Simulation summary

Experiment gives CsCl (Pm-3m) an ionisation energy of 7.71 eV (photoelectric threshold). Within HSE06@PBE, the B1 CsCl (001) surface (10.3 Å film) is found to have an ionisation energy of 6.80 eV.
Within HSE06@PBE, the wurtzite AlP (11-20) surface (P63mc) (17.4 Å film) is found to have an ionisation energy of 6.15 eV.
A sheet of W2MoS5Se (Cm) (2 layers) was studied in PBE+D3(BJ) (remark: doubtful), where its ionisation energy equals 5.43 eV.
The (010) surface of SnSiO4 (Cmmm) (13.0 Å film) was studied in GGA-PBE, where its ionisation energy equals 7.26 eV.
Within LDA, a (110)-cut slab of BPC2 (about 11 Å thick ({112} on the underlying tetragonal axes), with In for the outermost B) is found to have an ionisation energy of 4.79 eV.
A freestanding sheet of WS2 was studied in HSE06, where its ionisation energy equals 6.07 eV.
Within GGA-PBE, the (010) surface of alpha-ScHO2 (Pnma) (8.1 Å film) is found to have an ionisation energy of 5.63 eV.
the hexagonal InAlO3 (10-10) surface (P63/mmc) (5.6 Å film) was studied in GGA-PBEsol, where its ionisation energy equals 6.07 eV.
Within r²SCAN, the wurtzite MgTe (11-20) surface (P63mc) (6.8 Å film) is found to have an ionisation energy of 6.05 eV.
A freestanding sheet of CdI2-type HfSe2 (2 layers) was studied in PBE+D3(BJ), where its ionisation energy equals 5.45 eV.
Within HSEsol, a freestanding sheet of As2Se2S is found to have an ionisation energy of 6.23 eV.
the trigonal Ca2SbCl (11-20) surface (P3m1) (9.2 Å film) was studied in LDA, where its ionisation energy equals 4.22 eV.
Within GGA-PBEsol, the orthorhombic InGaAlSb3 (010) surface (Imm2) (8.9 Å film) is found to have an ionisation energy of 4.64 eV.
Within GGA-PBE, a freestanding sheet of Bi2Te2Se (remark: doubtful) is found to have an ionisation energy of 5.42 eV.
Within HSE06@PBE, the rhombohedral In2GaAlO6 (11-20) surface (R-3) (7.9 Å film) is found to have an ionisation energy of 7.78 eV.
the monoclinic ZnSiS3 (010) surface (Cc) (16.7 Å film) was studied in GGA-PBEsol, where its ionisation energy equals 6.00 eV.
A freestanding sheet of monoclinic BiSbTe3 (P2/m) (1 layer) was studied in PBE+D3(BJ), where its ionisation energy equals 5.10 eV.
Within HSE06, a neutral S vacancy in a sheet of Ga6Te3SeS2 (36-atom cell) (remark: doubtful) is found to have an ionisation energy of 5.69 eV.
Within GGA-PBE, a (101)-cut slab of BaZn2As2 (about 8 Å thick (on the ordered crystal's own axes), with P for the outermost As) is found to have an ionisation energy of 4.44 eV.
Within r²SCAN, the orthorhombic In3Ga2P4As (010) surface (Imm2) (8.1 Å film) is found to have an ionisation energy of 5.25 eV.
Within HSE06+D3(BJ)-ATM, the (11-20) surface of In4GaP5 (R3m) (4.1 Å film) is found to have an ionisation energy of 5.90 eV.
the rhombohedral BP (11-20) surface (R-3m) (6.4 Å film) was studied in r2SCAN+D3(BJ)-ATM, where its ionisation energy equals 5.38 eV.
the beta-Ga2O3 (100) surface (C2/m) (6.0 Å film) was studied in GGA-PBEsol, where its ionisation energy equals 7.10 eV.
the rhombohedral InGa4P3As2 (11-20) surface (R3m) (6.0 Å film) was studied in rev-vdW-DF2, where its ionisation energy equals 5.26 eV.